wurtz-kesterite Cu2ZnSiS4 by r2SCAN -> bulk modulus B0 86 GPa
Fe2WO6 [P42/mnm] by r2SCAN+U -> bulk modulus B0 213 GPa
Rb2CrF6 [I4/mmm] by r2SCAN -> bulk modulus B0 21 GPa
PrAu2Al [Pnma] by r2SCAN -> bulk modulus B0 94 GPa
ThCr2Si2-type SrCo2Si2 by r2SCAN -> bulk modulus B0 82 GPa
Na2H4Te2O7 [P-1] by r2SCAN+rVV10 -> bulk modulus B0 25 GPa
Au2ZrAl [Fm-3m] by r2SCAN -> bulk modulus B0 151 GPa
η-carbide-type Ti4Cu2O by r2SCAN -> bulk modulus B0 166 GPa
MnOs [Pmma] by r2SCAN -> bulk modulus B0 209 GPa
Ag2Al2Te3S [C2] by r2SCAN+rVV10 -> bulk modulus B0 52 GPa
SnP2Se6 [R3] by r2SCAN -> bulk modulus B0 15 GPa
CaV2O(PO4)2 [Pnma] by r2SCAN+U -> bulk modulus B0 100 GPa
Ag2MgGeS4 [I-4] by r2SCAN+rVV10 -> bulk modulus B0 64 GPa
RhO2 [P42/mnm] by r2SCAN -> bulk modulus B0 256 GPa
LaVGe3 [P63/mmc] by r2SCAN -> bulk modulus B0 90 GPa
Fe5CoGa2 [Pbam] by r2SCAN -> bulk modulus B0 166 GPa